Simulation summary

## β-Si3N4, complex of H in an interstitial position and a Mg-for-Si substitution, charge 0, spin 1/2, about Cs symmetry, nucleus: N with 3 Si at 1.74 to 1.77 Å, 2.83 Å from the atom with the most spin, mean of 2 alike
HSE06 results
isotropic part of the nitrogen-14 hyperfine tensor: 6.37 MHz
axial part b of the ¹⁴N hyperfine interaction (A∥ = a_iso + 2b): 5.12 MHz
¹⁴N quadrupole coupling constant e²qQ/h: -1.45 MHz
EFG asymmetry (Vxx − Vyy)/Vzz: 0.04
N↑ − N↓ in the atom's Voronoi cell: 0.089 electrons
s contribution to the site's PAW-sphere spin magnetisation: 0.003 electrons

## wurtzite GaN, N-on-Ga antisite, charge +3, spin 1/2, about Cs symmetry, nucleus: N with 3 N at 1.30 to 1.39 Å, part of the defect, 2.92 Å from the atom with the most spin
DD-PBE0 on HSE06 geometries results
isotropic part of the nitrogen-14 hyperfine tensor: 1.55 MHz
axial part b of the ¹⁴N hyperfine interaction (A∥ = a_iso + 2b): 0.59 MHz
¹⁴N quadrupole coupling constant e²qQ/h: -0.60 MHz
N↑ − N↓ in the atom's Voronoi cell: 0.011 electrons

## wurtzite AlN, N interstitial, charge -2, spin 1/2, about Cs symmetry, nucleus: N with 4 Al at 1.88 to 1.91 Å, 5.12 Å from the atom with the most spin
PBEsol on HSE06 geometries results
remark: this charge is never the stable one
isotropic part of the nitrogen-14 hyperfine tensor: 5.18 MHz
axial part b of the ¹⁴N hyperfine interaction (A∥ = a_iso + 2b): 0.91 MHz
¹⁴N quadrupole coupling constant e²qQ/h: -0.24 MHz
N↑ − N↓ in the atom's Voronoi cell: 0.019 electrons

## sinoite (Si2N2O), complex of a Si monovacancy and a F-for-O substitution, charge -1, spin 1, about C1 symmetry, nucleus: N with 2 Si at 1.64 to 1.65 Å, 3.1 Å from the atom with the most spin
HSE06 results
isotropic part of the nitrogen-14 hyperfine tensor: 23.1 MHz
axial part b of the ¹⁴N hyperfine interaction (A∥ = a_iso + 2b): 3.70 MHz
¹⁴N quadrupole coupling constant e²qQ/h: -1.83 MHz
EFG asymmetry (Vxx − Vyy)/Vzz: 0.31
N↑ − N↓ in the atom's Voronoi cell: 0.162 electrons
s contribution to the site's PAW-sphere spin magnetisation: 0.018 electrons